First-principles data

RbScTe2 (No. 166), (11-20) facet, 4.3 Å thin film by DFT-HSE06 → calculated band gap 2.70 eV
MgHf2O5 (No. 63) by SevenNet-0 (machine-learned potential) → shear modulus (Hill average) 59.15 GPa, Young's modulus (Hill average) 155.6 GPa, highest zone-centre vibration of the computed cell 689.1 cm⁻¹, Poisson's ratio (Hill average) 0.316, longitudinal speed of sound in a polycrystal 5.565 km/s, transverse speed of sound in a polycrystal 2.888 km/s
YbRh2Si2 (No. 139), Fe atom occupying a Rh lattice site, 1 out of 10 by DFT-HSE06 → substitution energy 2.83 eV
Pb5S3Te2 (R-3m), (010) surface, 8.7 Å film by MACE-MPA-0 (machine-learned potential) → surface energy 0.18 J/m²
HgBiAs (No. 156), (11-20) facet, 8.2 Å thin film by DFT-PBEsol → surface energy 0.39 J/m²
Ni5GeS2 (I4/mmm), sheet, 1 layer by SevenNet-l3i5 (machine-learned potential) (remark: doubtful: it includes the strain energy of another functional's geometry) → formation energy -0.34 eV per atom
MnGa4 (R-3m), Ta substituting for Mn, 1 in 6 by DFT-PBEsol → substitution energy 0.84 eV
LaPt2ZnSi (P4/nmm), (100) surface, 6.3 Å film by PET-MAD-S 1.6 (machine-learned potential) → surface energy 1.29 J/m²
FeIr2Rh, (100) film, film thickness ca. 8 Å, Miller indices {110} in the underlying tetragonal lattice, Ru substitution at the outermost Fe positions by DFT-r2SCAN (remark: doubtful) → net magnetic moment 0.32 μB per atom
FePd6Zn5 (C2/m), (100) surface, 6.5 Å film by BEEF-vdW → work function 4.84 eV
SrAg5 (No. 216), Zr atom occupying a Sr lattice site, 1 out of 4 by HSEsol → density of states within about 0.4 eV of the Fermi level 0.367 states/eV per atom
Zn6SiGe2O12 (P1) by rigid-ion Morse (force field) → shear modulus (Hill average) 33.61 GPa, Young's modulus (Hill average) 92.73 GPa, highest zone-centre vibration of the computed cell 896.5 cm⁻¹, energy of mixing from Zn2SiO4 and Zn2GeO4 in the R-3 structure 3.250 meV/atom, Poisson's ratio (Hill average) 0.380, longitudinal speed of sound in a polycrystal 6.118 km/s